DFT results

reaction NiCl* → Ni* + Cl* on Ni-terminated δ-Ni2Si(100) (axes b < a < c) precovered with 15.3 Si per nm², 1.05 nm² cell; rev-vdW-DF2 (remark: this method missed its lab check on clean surfaces' barriers; the barrier may be far too high, as the path may not begin at the reactant's lowest pose); reverse barrier height, E_b,rev, from products at infinite separation on the surface 0.86 eV; transition-state energy relative to that on the clean surface, both referenced to the gas phase 0.20 eV
Cl transfer to the surface (SiH2Cl2* → SiH2Cl* + Cl*) on the Si-terminated TaSi2(10-12) slab with a preadsorbed I layer of 6.5 atoms nm⁻², 1.53 nm² cell; rev-vdW-DF2 (remark: this method missed its lab check on clean surfaces' barriers; the surface itself rearranges; an adsorbed state may be short-lived; the layer rearranges into a higher form than its reference, and a lower one may exist; the search may have missed a lower arrangement of the layer); reverse barrier height, E_b,rev, from products at infinite separation on the surface 0.70 eV
SiH3SiH2–H bond-breaking step Si2H6* → SiH3SiH2* + H* on Si-terminated NbSi2(10-12) with 7.8 CH3 nm⁻² preadsorbed, 1.53 nm² cell; r2SCAN+rVV10//rev-vdW-DF2 (remark: the same calculation in rev-vdW-DF2 missed its lab check on clean surfaces' barriers; the surface itself rearranges; the layer rearranges into a higher form than its reference, and a lower one may exist; may include a further rebuilding of the surface; only an estimate, as no saddle converged); reverse barrier height, E_b,rev, from products at infinite separation on the surface 0.89 eV
the reaction CCHC* → CHC* + C* on Rh(211) precovered with 19.7 O per nm², 1.07 nm² cell; rev-vdW-DF2 (remark: this method missed its lab check on clean surfaces' barriers; the surface itself rearranges; the layer rearranges into a higher form than its reference, and a lower one may exist; an adsorbed state may be short-lived; may include a further rebuilding of the surface); reverse barrier height, E_b,rev, from products at infinite separation on the surface 1.71 eV
HCOOH* dissociation to CHOH* + O* on PF3/Ru(0001) with 2.9 PF3 species/nm², 1.02 nm² cell; optB88-vdW//rev-vdW-DF2 (remark: the same calculation in rev-vdW-DF2 missed its lab check on clean surfaces' barriers; an adsorbed state may be short-lived); reverse barrier height, E_b,rev, from products at infinite separation on the surface 1.24 eV
reaction CH3OH* + Cl* → CH3O* + HCl* on Mo(110) precovered with 8.9 Cl per nm², 1.12 nm² cell; RPBE//rev-vdW-DF2 (remark: the layer rearranges into a higher form than its reference, and a lower one may exist; the saddle has no imaginary mode on a rigid slab); reverse barrier height, E_b,rev, from products at infinite separation on the surface 1.13 eV
the reaction HCOOH* → HCO* + OH* on Ir(111) precovered with 1.9 hfac per nm², 1.61 nm² cell, hfac: hexafluoroacetylacetonate; r2SCAN+rVV10//rev-vdW-DF2 (remark: the same calculation in rev-vdW-DF2 missed its lab check on clean surfaces' barriers; the layer rearranges into a higher form than its reference, and a lower one may exist); reverse barrier height, E_b,rev, from products at infinite separation on the surface 0.37 eV
the reaction SiH3CH3* → SiH2CH3* + H* on Si-terminated MnP-type RhSi(011) (axes b < a < c) precovered with 20.2 Rh per nm², 1.58 nm² cell; RPBE//rev-vdW-DF2 (remark: the saddle has no imaginary mode on a rigid slab; the saddle is mainly another motion than the bond's breaking; further bonds break past the saddle); reverse barrier height, E_b,rev, from products at infinite separation on the surface 2.02 eV; energy of the activated complex relative to the reactant in the gas phase -0.44 eV
the reaction SiH2I2* → SiHI2* + H* on Si-terminated NiSi2(111) precovered with 5.2 CH2CHCH2 per nm², 1.15 nm² cell; RPBE//rev-vdW-DF2 (remark: the surface itself rearranges; the layer rearranges into a higher form than its reference, and a lower one may exist; the layer has a lower arrangement that the search missed; the search may have missed a lower arrangement of the layer; the barrier may be too low, as DFT didn't follow the whole path); reverse barrier height, E_b,rev, from products at infinite separation on the surface 0.66 eV
H transfer to the surface (SiHCl3* → SiCl3* + H*) on the Si-terminated Mo3Si(110) slab with a preadsorbed C layer of 8.9 atoms nm⁻², 1.35 nm² cell; rev-vdW-DF2 (remark: this method missed its lab check on clean surfaces' barriers; the surface itself rearranges; an adsorbed state may be short-lived; may include a further rebuilding of the surface); reverse barrier height, E_b,rev, from products at infinite separation on the surface 1.71 eV
reaction H2* → 2 H* on Al/Sc-terminated Al3Sc(111) precovered with 16.4 Al per nm², 1.16 nm² cell; r2SCAN+rVV10//rev-vdW-DF2 (remark: the same calculation in rev-vdW-DF2 missed its lab check on clean surfaces' barriers; the surface itself rearranges); reverse barrier height, E_b,rev, from products at infinite separation on the surface 1.15 eV
the reaction SiH2Cl2* → SiH2Cl* + Cl* on Si-terminated tetragonal WSi2(112) precovered with 14.5 Si per nm², 1.24 nm² cell; rev-vdW-DF2 (remark: this method missed its lab check on clean surfaces' barriers; the surface itself rearranges; the layer rearranges into a lower form than its reference; the search may have missed a lower arrangement of the layer); reverse barrier height, E_b,rev, from products at infinite separation on the surface 1.83 eV
splitting of surface-bound SiH4 into adsorbed SiH3 and one hydrogen adatom on the silicon-terminated (112) face of tetragonal MoSi2 precovered with 4.8 chlorine atoms per square nanometer, 1.24 nm² cell; optB88-vdW//rev-vdW-DF2 (remark: the same calculation in rev-vdW-DF2 missed its lab check on clean surfaces' barriers; the surface itself rearranges; the layer rearranges into a higher form than its reference, and a lower one may exist; the saddle has no imaginary mode on a rigid slab); reverse barrier height, E_b,rev, from products at infinite separation on the surface 0.67 eV
the reaction SiH2Cl2* → SiH2Cl* + Cl* on Ru/Si-terminated CsCl-type RuSi(110) precovered with 6.2 CO per nm², 0.97 nm² cell; RPBE//rev-vdW-DF2 (remark: the surface itself rearranges); reverse barrier height, E_b,rev, from products at infinite separation on the surface 0.97 eV
CH3* → CH2* + H* on NiSi(111), Ni/Si termination, 5.2 CH3 per nm² precoverage, 1.16 nm² cell; RPBE//rev-vdW-DF2 (remark: the layer rearranges into a higher form than its reference, and a lower one may exist); reverse barrier height, E_b,rev, from products at infinite separation on the surface 0.40 eV
H elimination from adsorbed SiH2I2 to adsorbed SiHI2 on Si-terminated PtSi(011) (lattice axes b < a < c) carrying 6.3 I/nm², 1.58 nm² cell; RPBE//rev-vdW-DF2 (remark: the surface itself rearranges); reverse barrier height, E_b,rev, from products at infinite separation on the surface 1.22 eV
the reaction AlH(CH3)2* → AlH(CH3)* + CH3* on Al/Co-terminated CoAl(110) precovered with 14.3 Al per nm², 0.91 nm² cell; rev-vdW-DF2 (remark: this method missed its lab check on clean surfaces' barriers); reverse barrier height, E_b,rev, from products at infinite separation on the surface 0.40 eV; energy of the activated complex relative to the reactant in the gas phase -1.61 eV